When a neutral vacancy on the Ta sublattice (next to 6 P) in AsNb2P3Ta2 (Cm, monoclinic) (24-atom cell) is calculated with DFT (r2SCAN) (remark: doubtful: the moment doesn't fit the electron count, so bands are partly filled on this k-mesh), the net spin magnetisation per cell is 0.583 μ_B and the largest on-site spin moment is 0.089 μ_B.
When the (11-20) surface of HfNbAlC (P-3m1) (8.0 Å film) is calculated with DFT-PBE, the vacuum work function is 3.3 eV.
We ran DFT (LDA) on Al5InN6 (P31m, trigonal) and found that its calculated largest energy gap near the Fermi level is 3.093 eV and its calculated HOMO-LUMO energy gap ΔEHL is 3.093 eV.
Measurements on O2Si (phase not stated) find an electron affinity of 0.9 eV. We ran HSE06@PBE on a (0001) slab of quartz (O2Si) (P3221, trigonal) (5.5 Å film) and found that its CBM depth below vacuum is 4.4 eV.
We ran PBE+D3(BJ) on a sheet of TiSnS4 (P2/m) (4 layers) and found that its vacuum work function is 6.3 eV.
We ran RPBE on a neutral Ta vacancy in a sheet of LiTa2S4 (28-atom cell, from the pure elements) (remark: doubtful: it includes the strain energy of another functional's geometry) and found that its formation energy E_f is 4.3 eV.
We ran DFT (LDA) on CsNa3O2(100) (C2/m, monoclinic) (13.4 Å film) and found that its CBM depth below vacuum is 1.4 eV.
We ran DFT-PBE on Fe2Ni (I4/mmm, tetragonal) and found that its net magnetic moment μ is 1.9 μ_B/atom.